DFT results

Formula; Space group; Method; Calculated occupied-unoccupied gap [eV]
HfPtSi; Pnma; optB88-vdW; 0.000